formula	case	theory	surface energy γ [J/m²]
(1 0 0)-oriented rutile ruthenium oxide surface	film thickness 4.5 Å	PBEsol	1.70